Calculated properties

O vacancy near the interface of SiO2 on Si0.5Ge0.5(001) at the in-plane lattice constant of Si, 2.7 Å deep in the a-SiO2 layer measured from interface 1, bonded to 2 Si | hybrid DFT (HSE06) (remark: one site in one model; one charge is only metastable; not converged with the cell's size; this method missed its lab check) | transition level above valence band of Si0.5Ge0.5 (+2/+1) -0.83 eV | transition level below conduction band of Si0.5Ge0.5 (+2/+1) 1.57 eV | transition level above valence band of amorphous SiO2 (+2/+1) 3.32 eV | transition level below conduction band of amorphous SiO2 (+2/+1) 4.15 eV | transition level above valence band of Si0.5Ge0.5 (+2/0) -1.99 eV | transition level below conduction band of Si0.5Ge0.5 (+2/0) 2.72 eV